Formula; Space group; Method; Remark; Mixing enthalpy with respect to C2/m Au₂Cu and C2/m Au₂Zn [meV per atom]
Au6ZnCu2; P-1; WC; doubtful: it includes the strain energy of another functional's geometry; -7.893